{"formula": "Cd3Hg2Se5", "sg": "R3m", "case": "+0.5% biaxial strain in the (10-10) plane", "xc": "PET-OMat-S (machine-learned potential)", "strain energy per atom [meV/atom]": 0.310, "half-trace of the in-plane stress tensor (compression negative) [GPa]": 0.320}
{"formula": "zinc-blende CdS", "sg": "F-43m", "case": "+2.25% shear strain between [001] and [110]", "xc": "Stillinger-Weber (force field)", "strain energy per atom [meV/atom]": 1.827, "shear stress [GPa]": 1.048}
{"formula": "tetragonal SrLiNaSiO4", "sg": "I-4", "case": "under biaxial strain of -3% in the (001) plane, other dimensions fixed", "xc": "r2SCAN meta-GGA", "strain energy per atom [meV/atom]": 17.22, "half-trace of the in-plane stress tensor (compression negative) [GPa]": -8.374}
{"formula": "tetragonal Zn4HgTe5", "sg": "I-4m2", "case": "[100]–[001] shear strain: +1.2%", "xc": "DFT-LDA", "strain energy per atom [meV/atom]": 0.391, "shear stress [GPa]": 0.371}